Simulation summary

## Ir2Nb5Ta in P-4m2, No. 115, neutral Nb vacancy (site 1 of 2), 32 atoms/cell
optB88-vdW results
DOS within ~0.4 eV of EF: 0.774 states/eV per atom

## AgCu in Cmmm
EAM (force field) results
modulus of rigidity (Hill average): 34.84 GPa
E_VRH: 95.74 GPa
Voigt-Reuss-Hill Poisson ratio ν_VRH: 0.374
polycrystalline longitudinal sound velocity: 4.199 km/s
polycrystalline transverse sound velocity: 1.885 km/s
Debye temperature from elastic wave velocities: 259.5 K

## GaPt9Hf2 in P4/mmm, No. 123
HSE results
DOS within ~0.4 eV of EF: 0.298 states/eV per atom

## TiP4 in C2/c
r²SCAN results
average nearest-neighbor distance around Ti (CN = 6): 2.488 angstrom